hexagonal BN, point defect Si_{N}
functional: r2SCAN+rVV10 with HSE06 band edges
remark: an unsure finite-size correction; may be too deep; the host's gap may be too narrow; this method missed its lab check
trap level E_t − E_v (1+/3+): 0.40 eV
trap depth E_c − E_t (1+/3+): 5.11 eV

diamond cubic Si in Fd-3m, No. 227, point defect Nb_{i}, in its lowest form at each charge
functional: DFT-HSE06
acceptor ionization energy (1−/0): 0.94 eV
pressure derivative of the (0/-1) level position above the valence-band maximum: -16 meV/GPa
pressure coefficient of the (0/-1) transition level relative to the conduction band, as depth below the CBM: -1 meV/GPa
lab value: Si (Fd-3m): defect level below the conduction band = 0.28 eV (single crystal, for Nb, acceptor, interstitial, DLTS)

4H-SiC, point defect Pt_{Si}, on the 2b site with 4 C neighbours at a mean 1.89 Å
functional: r2SCAN with HSE06 band edges
remark: spin-orbit coupling matters here, and is left out; less sure for a partly filled d or f shell; the host's gap may be too narrow
trap level E_t − E_v (1+/2+): 0.81 eV
trap depth E_c − E_t (1+/2+): 2.33 eV
trap level E_t − E_v (0/1+): 1.34 eV
donor ionization energy (0/1+): 1.80 eV
acceptor ionization energy (1−/0): 1.85 eV
trap depth E_c − E_t (1−/0): 1.29 eV

alpha-Si3N4 in P31c, Hf on Si's site, on the 6c site with 4 N neighbours at a mean 1.74 Å
functional: G0W0@r2SCAN + r2SCAN relaxation energies
remark: spin-orbit coupling matters here, and is left out; less sure for a partly filled d or f shell; the carriers may be the host's own; a charge may not be stable; the host's gap may be too narrow; not converged with the cell's size; not checked against measurements
trap level E_t − E_v (2−/1−): 5.89 eV

wurtzite GaN, point defect Ge_{N}, net spin 1 μB at charge +4 and 2 μB at charge +3, in a metastable form at charge +4
functional: HISS
remark: it has rearranged away from the named sites; one charge is never the lowest (negative U); the same atoms are lower as another defect; the spin is unsure; this method missed its lab check
trap level E_t − E_v (3+/4+): 0.61 eV
trap depth E_c − E_t (3+/4+): 3.45 eV

MgO in Fm-3m, Cl on O's site
functional: DD-RSH-CAM + a hydrogenic model with r2SCAN's band mass
remark: the host's gap may be too wide; this method missed its lab check
trap level E_t − E_v (0/1+): 8.47 eV
donor ionization energy (0/1+): 0.05 eV

rutile (TiO2), point defect Cu_{i}
functional: r2SCAN with HSE06 band edges + a polaron self-interaction correction
remark: a lower state may be missing; less sure for a partly filled d or f shell; the host's gap is unsure
trap level E_t − E_v (0/1+): 3.27 eV
donor ionization energy (0/1+): 0.11 eV

alpha-quartz SiO2 in P3_221, No. 154, point defect As_{i}
functional: DFT-HSE06
remark: a lower state may be missing; the host's gap may be too narrow; this method missed its lab check
trap level E_t − E_v (2+/3+): 1.28 eV
trap depth E_c − E_t (2+/3+): 6.54 eV
acceptor ionization energy (1−/0): 5.62 eV
trap depth E_c − E_t (1−/0): 2.20 eV
trap level E_t − E_v (2−/1−): 6.89 eV
trap depth E_c − E_t (2−/1−): 0.93 eV